When orthorhombic Li2GeO3 (Cmc2_1) is calculated with hybrid DFT (HSE06), the electronic permittivity is 2.76, the lowest optical vibration at Γ is 158 cm⁻¹ and the highest vibration at Γ, with the longitudinal shift is 912 cm⁻¹.
When trigonal Rb2SnF6 (P-3m1) is calculated with DFT (r2SCAN), the electronic permittivity is 2.10, the lowest optical vibration at Γ is 66 cm⁻¹ and the highest vibration at Γ, with the longitudinal shift is 589 cm⁻¹.
When ZnZrF6 (Fm-3m) is calculated with DFT (r2SCAN), the electronic permittivity is 2.11, the lowest optical vibration at Γ is -31 cm⁻¹ and the highest vibration at Γ, with the longitudinal shift is 664 cm⁻¹.